First-principles data

Within r²SCAN, IrZnBi in I4/mmm is found to have a mean Bader charge (Ir) of -0.93 e, a mean Bader charge (Zn) of 0.45 e and a mean Bader charge (Bi) of 0.48 e.
Within r²SCAN, Zr$_2$CoRh in Pmc2$_1$ is found to have an electrons per atom (filled shells, Zr 4d) of 3.0, a band centre from the Fermi level (filled shells, Zr 4d) of -2.38 eV, an electrons per atom (filled shells, Co 3d) of 7.9, a band centre from the Fermi level (filled shells, Co 3d) of -1.79 eV, an electrons per atom (filled shells, Rh 4d) of 8.3 and a band centre from the Fermi level (filled shells, Rh 4d) of -3.06 eV.
Within r²SCAN+rVV10, CsRhIrSb$_2$ in I$\bar{4}$m2 is found to have an absorption of a small sphere in water (400 to 700 nm) of 16 μm²/μm³ and an absorption of a small sphere in water (700 to 1350 nm) of 5.8 μm²/μm³.
Within r²SCAN, YNiIn$_2$ in Cmcm is found to have an absorption of a small sphere in water (400 to 700 nm) of 16 μm²/μm³ and an absorption of a small sphere in water (700 to 1350 nm) of 5.3 μm²/μm³.
SmYO$_2$S in P3m1 was studied in HSE (remark: 4f levels left out), where its calculated band gap equals 4.06 eV.
C$_{10}$H$_{15}$N$_3$O$_8$ in P1 was studied in r²SCAN+rVV10 shifted to the HSE06 gap, where its refractive index at 589 nm (at 16° from c) equals 1.54, its refractive index at 589 nm (at 23° from b) equals 1.69 and its refractive index at 589 nm (at 36° from a) equals 1.75.
Within r²SCAN, YCu in Pm-3m is found to have a permittivity at 633 nm (ε1) of -3.2 and a permittivity at 633 nm (ε2) of 5.3.
C$_{16}$H$_{13}$BrN$_4$O$_4$S in P$\bar{1}$ was studied in r²SCAN+SOC, where its r2SCAN gap with the coupling equals 1.69 eV.
ScTa$_2$(P$_2$O$_7$)$_3$ in P2$_1$/c was studied in r²SCAN, where its electrons per atom (filled shells, O 2p) equals 4.7 and its band centre from the Fermi level (filled shells, O 2p) equals -6.98 eV.
ordered Sr$_{0.5}$Ca$_{0.5}$WO$_4$ in I$\bar{4}$m2 was studied in r²SCAN shifted to the HSE06 gap, where its onset of direct absorption at 1 per μm equals 6.24 eV, its calculated onset above band gap equals 0.15 eV, its onset of direct absorption at 10 per μm equals 6.64 eV, its direct absorption at 589 nm equals 0.00 per μm and its efficiency of an ideal solar cell 0.5 μm thick by direct absorption equals 0.0 %.
MnNiCuGa in F-43m was studied in r²SCAN, where its reflectance (450 nm) equals 42 %, its reflectance (550 nm) equals 42 %, its reflectance (633 nm) equals 48 % and its reflectance (650 nm) equals 51 %.
BaPd$_4$P$_2$ in Cmmm was studied in r²SCAN, where its states at the Fermi level equals 0.62 per eV per atom.
ordered La$_4$As$_{2.5}$P$_{0.5}$ in I$\bar{4}$ was studied in r²SCAN+rVV10, where its elastic constant (C11) equals 130 GPa, its elastic constant (C12) equals 42.7 GPa, its elastic constant (C13) equals 37.4 GPa, its elastic constant (C33) equals 125 GPa, its elastic constant (C44) equals 28.8 GPa and its elastic constant (C66) equals 30.3 GPa.
NiMn2Te4 in C2/m was studied in r²SCAN, where its states at the Fermi level equals 0.35 per eV per atom.
Within r²SCAN, Ba$_2$Pd$_6$AuBi in R$\bar{3}$ is found to have a colour CIELAB (L*) of 77, a colour CIELAB (a*) of -2, a colour CIELAB (b*) of 4 and a colour CIELAB (C*) of 4.
La3CoIn in P63/mmc was studied in r²SCAN, where its magnetic moment equals 0.00 μB per atom.
NiCu$_3$ in Pmmm was studied in r²SCAN, where its permittivity at 633 nm (ε1) equals -10 and its permittivity at 633 nm (ε2) equals 19.
Within r²SCAN+SOC, Sr5SnTe6 in C2/m is found to have a r2SCAN gap with the coupling of 2.11 eV.
GaCrRuO6 in P42nm was studied in r²SCAN, where its mean field temperature equals 337 K, its Curie Weiss temperature equals -199 K and its fastest magnon speed equals 24 km/s.
The 193Ir Mössbauer spectrum of Mg$_8$Ir$_2$Bi in Cm was studied in r²SCAN, where its isomer shift against Ir metal (Ir) equals 0.70 mm/s.
ordered V$_2$Ga$_{0.5}$Al$_{0.5}$ in P4/mmm was studied in r²SCAN, where its formation energy equals -0.24 eV per atom.
Rb3K2TlBr6 in C2/m was studied in r²SCAN+rVV10, where its bulk over shear modulus equals 2.22, its longitudinal sound speed equals 2.72 km/s, its transverse sound speed equals 1.45 km/s, its mean sound speed equals 1.62 km/s, its Debye temperature equals 144 K and its minimum lattice thermal conductivity equals 0.28 W/(m K).
Within r²SCAN, BaZnSn in P63/mmc is found to have a plasma frequency of 1.56 eV, a rms Fermi velocity of 4.32 ×10⁵ m/s, a resistivity times mean free path of 98.4 ×10⁻¹⁶ Ω m², a lowest plasma frequency of 0.88 eV, a highest plasma frequency of 1.81 eV and a resistivity times mean free path along best axis of 78.5 ×10⁻¹⁶ Ω m².
Within r²SCAN, Tm3Au3Sb4 in I-43d is found to have a nearest neighbours (Au–Sb) of 2.77 Å and a nearest neighbours (Tm–Au) of 3.00 Å.